Calculated properties

At the vdW-DF level, a (10-11) film of Mg2LaAs2 (about 10 Å thick (on the ordered crystal's own axes), with Bi for the outermost As) shows a work function Φ of 4.16 eV.
According to r2SCAN meta-GGA, CrNb3(110) surface (No. 225) (9.0 Å slab) has a work function Φ of 4.47 eV.
According to DFT (PBEsol), InAuY(10-10) surface (No. 189) (13.2 Å slab) has a work function Φ of 3.60 eV.
At the SG4 level, NiTaB(001) surface (No. 63) (9.1 Å slab) shows a work function Φ of 4.36 eV.